neutral Al atom interacting with a neutral Cr atom in vacuum, CM-frame energies, classical scattering off the repulsive wall of the lowest electronic state found / scalar-relativistic CCSD(T) (remark: not checked against measurements; less sure, as one determinant describes the pair poorly) / momentum-transfer cross section (at 100 eV): 3.04 Å² / momentum-transfer cross section (at 300 eV): 1.74 Å² / momentum-transfer cross section (at 1000 eV): 0.782 Å² / momentum-transfer cross section (at 3000 eV): 0.353 Å²
neutral N atom interacting with a neutral V atom in vacuum, CM-frame energies, classical scattering off the repulsive wall of the lowest electronic state found / scalar-relativistic ωB97M-V (remark: not checked against measurements) / momentum-transfer cross section (at 100 eV): 1.90 Å² / momentum-transfer cross section (at 300 eV): 1.14 Å² / momentum-transfer cross section (at 1000 eV): 0.531 Å² / momentum-transfer cross section (at 3000 eV): 0.215 Å²
neutral Sn atom interacting with a neutral Tl atom in vacuum, CM-frame energies, classical scattering off the repulsive wall of the lowest electronic state found / scalar-relativistic MP2 (remark: not checked against measurements) / momentum-transfer cross section (at 100 eV): 5.85 Å² / momentum-transfer cross section (at 300 eV): 3.91 Å²
neutral Ti atom interacting with a neutral Sb atom in vacuum, CM-frame energies, classical scattering off the repulsive wall of the lowest electronic state found / scalar-relativistic r2SCAN (remark: not checked against measurements) / momentum-transfer cross section (at 100 eV): 4.67 Å² / momentum-transfer cross section (at 300 eV): 2.83 Å² / momentum-transfer cross section (at 1000 eV): 1.45 Å² / momentum-transfer cross section (at 3000 eV): 0.742 Å²